Computed values

G₀W₀@r2SCAN, with spin-orbit coupling where it matters, averaged at 300 K, over all directions predicts that KNbS2 (space group P6_3/mmc) has an average electron effective mass m_e* from G0W0 of 0.87 m0.
G₀W₀@r2SCAN, with spin-orbit coupling where it matters, averaged at 300 K, over all directions gives BeB2C4 (space group Cm) an average electron effective mass m_e* from G0W0 of 0.31 m0.
G₀W₀@r2SCAN, with spin-orbit coupling where it matters, averaged at 300 K, over all directions gives MgPo (space group R-3m) (start: r²SCAN, carriers: electrons) an average electron effective mass m_e* from G0W0 of 0.05 m0.
G₀W₀@r2SCAN, with spin-orbit coupling where it matters, averaged at 300 K, over all directions gives TlYS4 (space group I4/mcm) an average electron effective mass m_e* from G0W0 of 0.53 m0.
G₀W₀@r2SCAN, with spin-orbit coupling where it matters, averaged at 300 K, over all directions gives CaV2O6 (space group I4mm) an average electron effective mass m_e* from G0W0 of 0.52 m0.
G₀W₀@r2SCAN, with spin-orbit coupling where it matters, averaged at 300 K, over all directions predicts that PtSeS (space group F-43m) (start: r²SCAN, carriers: electrons) has an average electron effective mass m_e* from G0W0 of 0.36 m0.
G₀W₀@r2SCAN, with spin-orbit coupling where it matters, averaged at 300 K, over all directions predicts that WTeI (space group F-43m) (start: r²SCAN, carriers: electrons) has an average electron effective mass m_e* from G0W0 of 1.46 m0.